{"compound": "clean Ir(111)", "system": "surface Ir atom (bonded to H and 9 Ir, and to C of the adsorbate; 0.2 Å above the adsorbate-free surface's top heavy atom) beside the adsorbed product of the step Me* → CH2* + H* (earlier: Me is adsorbed alone), adsorbed at a surface density of 0.98 × 10¹⁴ per cm²", "method": "RPBE ΔSCF on r2SCAN+rVV10 geometries", "remark": "the product may have lower forms", "core-level Ir 4f7/2 binding energy (from the Fermi level, calibrated to one measured line) [eV]": 60.62, "core-level Ir 4f7/2 binding-energy shift (relative to the substrate's own line) [eV]": -0.19}